First-principles data

Co substituting for Al at the coincidence interface of Al-terminated θ-CuAl2(001) with Ti(0001), minimum-energy site, one solute / 1.08 nm², 3:15 surface supercell match, θ = 15°, Ti strains 0.1% and -3.6% | DFT (r2SCAN) (remark: an idealized interface, with no sites tried inside the Ti; the partner has distorted; the host has moments that may be an artifact; the interface was relaxed in a higher electronic state) | solute-to-nearest-Ti distance for the Co solute: 2.32 Å | solute-to-nearest-Al distance for the Co solute: 2.38 Å | solute-to-nearest-Cu distance for the Co solute: 2.62 Å | Bader charge on the Co solute atom: -2.21 e | Hirshfeld spin moment of the Co solute: 0.27 μ_B | Voronoi volume V_V of solute Co: 13.3 Å^3
amorphous In-Ga oxide (In:Ga = 1:2), In atom (bonded to 6 O; to 5 O without the defect; 3.19 Å from the defect) at an O vacancy holding one H (charge +1; as H on metal; the missing O was bonded to 3 Ga; nearest metals Ga at 1.7 Å, Ga at 1.9 Å, Ga at 2.2 Å, In at 3.2 Å and Ga at 3.7 Å) | DFT (r2SCAN) (remark: not checked against measurements; a learned potential made the glass; includes a lasting rearrangement of the glass; without the cell's charged background, about 0.2 eV higher per unit of positive charge; with the core hole its sign may differ) | initial-state indium 1s core-electron binding energy minus its mean value in the film without defects: 0.22 eV | initial-state ΔBE(In 1s) vs. the same atom without the defect: -0.03 eV
XeF₂ on pristine cubic (bixbyite) In₂O₃(111), non-dissociative adsorption, θ = 0.56 nm⁻² | HSE06-D3//r2SCAN+rVV10 (remark: not checked against measurements; at best metastable, as a reacted form is lower in r2SCAN+rVV10) | adsorption energy E_ads (negative = exothermic): -0.82 eV
reaction Ni(iPr-amd)2(g) + 6 SiH2I2(g) → NiSi2(s) + 2 CH3CH(CH3)NC(CH3)NC(CH3)CH3(g) + 4 SiHI3(g) + 5 H2(g), iPr-amd: N,N'-diisopropylacetamidinate | ωB97M-V with measured sublimation enthalpies and rev-vdW-DF2's formation energy of the solid (remark: this method missed its lab check) | reaction enthalpy ΔH at T = 298 K: -0.71 eV
1T-PtSe₂-monolayer-supported Re2 cluster, lowest-lying isomer found, unreacted with the support | DFT (PBEsol) (remark: the same calculation in r2SCAN+rVV10 missed its lab check; rests on an intact structure that is metastable against reacting with the surface) | E_b/n relative to isolated adatoms (positive = attractive): 0.98 eV | reaction energy for cluster(N) → cluster(N−1) + isolated adatom, all adsorbed: 1.96 eV | energy per atom relative to the bulk metal: 4.79 eV | binding energy per atom relative to free atoms (positive = bound): 4.00 eV
monoclinic HfO2 (P21/c), Sr on Hf's site, charge -1, spin 1/2, about C1 symmetry, nucleus: Hf with 7 O at 2.02 to 2.43 Å, 2.02 Å from the atom with the most spin | hybrid DFT (HSE06) (remark: this charge is never the stable one; the isotropic part lacks core polarization) | A_iso(¹⁷⁷Hf): -24.4 MHz | ¹⁷⁷Hf dipolar HFC A_dip (A∥ = A_iso + 2A_dip): -0.90 MHz
(Ca, Zr) co-substituted perovskite BaTiO₃ (2 Ca on Ba sites and 2 Zr on Ti sites per 8 formula units), single special quasi-random structure, zero-stress relaxed, space group Cm (No. 8), pseudocubic axes with a ≤ b ≤ c, monodomain, 0 K, constant-strain conditions | r2SCAN+rVV10 with PBEsol's Born charges and ε∞ (remark: this method missed its lab check; functionals disagree over twofold along one direction; the cell is polar, so this may be a frozen ferroelectric's response; its symmetry isn't settled) | mean zero-frequency dielectric permittivity ε(0): 47.8 | zero-frequency relative permittivity along a: 58.5 | zero-frequency dielectric constant for E ∥ b: 58.5 | static k value in the c direction: 26.4
a-Ga₂O₃, O atom (bonded to 3 Ga; 2.76 Å from the defect) at an O vacancy holding two H (charge +2; as one H on metal and a hydroxyl; the missing O was bonded to 3 Ga; nearest metals Ga at 1.9 Å, Ga at 2.3 Å, Ga at 2.5 Å, Ga at 2.7 Å and Ga at 2.9 Å) | LAK on r2SCAN geometries (remark: such values missed their lab check; a learned potential made the glass) | ¹⁷O C_Q: 4.46 MHz
the reactant complex of the gas-phase protolysis Al(CH3O)2(CH3) + CH3OH → Al(CH3O)3 + CH4, singlet | ωB97M-V//ωB97X-D3(BJ) (remark: not checked against measurements) | relative enthalpy ΔH at 298 K (isolated reactants taken as zero): -89.2 kJ mol⁻¹
amorphous In-Ga-Zn-O (In:Ga:Zn = 1:4:1), Ga atom (bonded to 4 O; 3.92 Å from the defect) at an O vacancy holding one H (charge +1; as H on metal; the missing O was bonded to 2 Ga and 1 Zn; nearest metals Zn at 1.6 Å, Ga at 1.7 Å, Ga at 3.1 Å, Ga at 3.1 Å and Ga at 3.3 Å) | LAK on r2SCAN geometries (remark: such values missed their lab check; a learned potential made the glass) | gallium-71 quadrupolar coupling C_Q: -19.6 MHz
atomic Cl adsorbed on Co/Si-terminated CoSi(100) precovered with 0.6 iPr-dad per nm², 1.56 nm² cell, iPr-dad: 1,4-diisopropyl-1,4-diazabutadiene | rev-vdW-DF2 | net Bader charge of the adsorbate: -0.57 e | work function shift upon adsorption: 0.38 eV | highest harmonic vibrational frequency of the adsorbate: 255 cm-1
amorphous InGaZnO4 with 6.9 OH per nm², band of the O-H stretch of OH bonded to Ga (one mode per cell) at the reacting site before the step O-H* + WF6 → O-WF5* + HF, 1.2 nm² cell | rev-vdW-DF2 (remark: such values missed their lab check in r2SCAN+rVV10; one small patch, and a learned potential made the glass) | ω_harm: 3670 cm-1
monoclinic ZrO2 (P21/c), Nb on Zr's site next to interstitial H, charge 0, atom: O with 1 Nb at 1.96 Å and 2 Zr at 2.11 to 2.22 Å, 2.0 Å from the defect | PBEsol ΔSCF on r2SCAN geometries (remark: such values missed their lab check) | ΔE_B(O 1s) relative to the same site in the perfect lattice: 0.29 eV | O 1s BE shift referenced to the mean over O sites in the pristine host: 0.07 eV
solid Ca(C13H25N2)2 (C13H25N2 has SMILES CC(=CC(C)=NC(C)(C)C)[N-]C(C)(C)C), molecular crystal, sp. gr. P21/c, Z(primitive) = 4, assumed isotypic with the Sr analogue | r2SCAN-D4//rev-vdW-DF2 (remark: the same calculation in rev-vdW-DF2 missed its lab check on differences between like compounds) | sublimation energy excluding zero-point and thermal contributions: 127.3 kJ mol⁻¹ | estimated sublimation enthalpy ΔH_sub at 298 K (static ΔE_sub − 2RT): 122.3 kJ mol⁻¹ | DFT-D4 dispersion term in the electronic sublimation energy: 95.4 kJ mol⁻¹
β-Si₃N₄(0001) (NH₂: 6.0 nm⁻², NH: 6.0 nm⁻²), band of the bend of NH bonded to two Si (2 modes per cell) at the reacting site before the step N-H* + B2H6 → N-B2H5* + H2, slab model with a cell area of 1.5 nm² | rev-vdW-DF2 (remark: not checked against measurements) | integrated IR absorption intensity per cell, polarised along the surface normal: 18 km/mol
gallium mononitride, vacancy–Cd complex (Va(Ga)–Cd(Ga)), net magnetization 3 μB (q = -1), 2 μB (q = -2) | DD-r2SCAN + one-dimensional multiphonon theory with HSE06 coupling (remark: the spin is unsure; the pair isn't bound at some charges; from an extrapolated curve; such values missed their lab check badly, and real capture can be far faster) | σ_n(T = 300 K) for direct multiphonon capture of an electron at a defect of charge -1: 1.6e-24 cm²
hydroxylated α-Al₂O₃(0001) (5.1 terminal OH nm⁻², 5.1 bridging OH nm⁻²), reaction O-H* + ZnEt2 → O-ZnEt* + C2H6 (first ligand exchange), computational cell spanning 1.37 nm^2 | RPBE//r2SCAN+rVV10 (remark: not checked against measurements) | adsorption energy prior to reaction (negative values indicate binding): 0.54 eV | reaction energy from separated reactants to separated products: -1.23 eV | overall reaction energy at the most favourable site found (isolated reactants → isolated products): -0.95 eV | relative energy of the adsorbed product state before desorption (separated reactants = 0): -1.02 eV | desorption energy of the gas-phase product: -0.22 eV
HfSiO4 (I41/amd), Al on Si's site next to Ti on Hf's site, charge 0, spin 1/2, about Cs symmetry, nucleus: O with 1 Al at 1.83 Å, 1 Ti at 2.12 Å and 1 Hf at 2.41 Å, with the most spin | hybrid DFT (HSE06) | ¹⁷O hyperfine coupling (A_xx + A_yy + A_zz)/3: -50.9 MHz | uniaxial hyperfine constant b of the oxygen-17 nucleus (A∥ = a + 2b): -128 MHz | eQV_zz/h at the ¹⁷O nucleus: -14.5 MHz | asymmetry parameter of the electric-field-gradient (EFG) tensor: 0.32 | atomic spin population (Voronoi partitioning): 0.874 electrons | net s-electron spin within the atom's projector augmented-wave sphere: 0.013 electrons
GaAl₇N₈ (Cm), Pb dopant on an Al site (Pb(Al)), ordered compound, not a random alloy, Wyckoff site 2a, 4 × N at d_avg = 1.90 Å | DD-RSH-CAM (remark: a charge may not be stable; this method missed its lab check on levels) | PL FWHM (300 K, hole capture, initial charge 0): 0.64 eV
entrance-channel complex of the gas-phase Nb(CH₃)₃Cl₂ + HCOOH → Nb(HCOO)(CH₃)₂Cl₂ + CH₄ protolysis, multiplicity: singlet | ωB97M-V//ωB97X-D3(BJ) (remark: not checked against measurements) | relative enthalpy ΔH at 298 K (isolated reactants taken as zero): -35.4 kJ mol⁻¹
clean Mo(110), C atom (in C14H20HfO; bonded to H, 2 C and Hf; one of 3 alike) of reacted Hf(MeCp)2Me(OMe) (rearranged), adsorbed at an areal density of 0.65/nm² | r2SCAN+rVV10 (remark: other products may be lower) | length of the C–H bond: 1.08 Å | shortest C–C bond length: 1.41 Å | maximum C–C bond length: 1.43 Å | length of the C–Hf bond: 2.54 Å | height relative to the topmost heavy atom of the surface before adsorption: 3.5 Å
Ge dangling bond back-bonded to two Ge and one O near the HfO₂/Ge(001) interface, 0.4 Å into the Ge from interface 2, the lower (001) face of Ge against HfO2, total charge +1, reaction: Ge-H → bare Ge + H in a nearby bond | DFT (r2SCAN) (remark: one path at one site in one model; a route with other bond changes is lower; more than one step, with one saddle converged; a carrier stays in the bands, so the reacting atoms have another charge; not checked against measurements) | E_a,fwd: 1.66 eV | E_TS − E_FS: 0.52 eV
decomposition of surface-bound CH₃CH₂I to surface-bound C₂H₅ and iodine adatom on Pt(111) | rev-vdW-DF2 (remark: not checked against measurements) | reaction energy with each species adsorbed separately: -1.19 eV
bare Ir(111), W atom (bonded to 4 N, and to Ir of the surface) of intact adsorbed W(NtBu)2(NMe2)2, coverage 0.63 per nm² | PBEsol ΔSCF on r2SCAN+rVV10 geometries (remark: its lab check passed, but had no case like this; its calibration, in a metal, may not carry over; less sure for a transition metal in a compound) | BE(W 4f7/2) relative to the Fermi edge with single-line experimental calibration: 32.35 eV